Simulation summary

Calculations on Sc3As2Te (I4/mmm) with DFT-r2SCAN yield a net magnetic moment μ of 0.0 μB per atom.
With r2SCANh, we obtain for ordered Hf$_{0.125}$Ti$_{0.875}$O$_{2}$ (P1, triclinic) a net magnetic moment μ of 0.0 μB per atom.
With r2SCAN+rVV10, we obtain for Sc$_{4}$SiTe$_{3}$ (R$\bar{3}$m, rhombohedral) a net magnetic moment μ of 0.0 μB per atom.
With DFT-r2SCAN, we obtain for La$_{3}$Te$_{2}$S (P$\bar{3}$m1, trigonal) a net magnetic moment μ of 0.0 μB per atom.
With DFT-r2SCAN, we obtain for AuTl$_{2}$Sn$_{3}$ (Cm, monoclinic) a net magnetic moment μ of 0.0 μB per atom.
Calculations on Ga$_{2}$VO$_{4}$ (Imma, orthorhombic) with DFT-HSE06 yield a net magnetic moment μ of 0.0 μB per atom.
With DFT-r2SCAN, we obtain for PbZrO$_{4}$ (P2$_{1}$2$_{1}$2, orthorhombic) a net magnetic moment μ of 0.0 μB per atom.
Calculations on Sc$_{17}$Ir$_{6}$AsO$_{36}$ (P1, triclinic) with r2SCANh yield a net magnetic moment μ of 0.0 μB per atom.
Calculations on CaNiPd$_{3}$O$_{8}$ (R$\bar{3}$m, rhombohedral) with r2SCAN+U yield a net magnetic moment μ of 0.0 μB per atom.
Calculations on double perovskite Ba$_{2}$ZnMoO$_{6}$ with r2SCAN+rVV10 yield a net magnetic moment μ of 0.0 μB per atom.
With DFT-PBEsol, we obtain for Heusler Mn$_{2}$VGe (Fm$\bar{3}$m, cubic) a net magnetic moment μ of 0.2 μB per atom.
With HSE06+D3, we obtain for calcium monophosphide (CaP) (P$\bar{6}$2m, hexagonal) a net magnetic moment μ of 0.0 μB per atom.
With r2SCAN+rVV10, we obtain for Ba$_{6}$In$_{5}$N (R$\bar{3}$c, rhombohedral) (remark: the magnetic order is undecided) a net magnetic moment μ of 0.1 μB per atom.
With DFT-r2SCAN, we obtain for Sc$_{5}$SnTe$_{5}$ (C2/m, monoclinic) a net magnetic moment μ of 0.0 μB per atom.
With DFT-r2SCAN, we obtain for Y$_{3}$Ge$_{7}$ (Cmmm, orthorhombic) a net magnetic moment μ of 0.0 μB per atom.
With vdW-DF-cx, we obtain for Sn2P2S6 (R-3) a net magnetic moment μ of 0.0 μB per atom.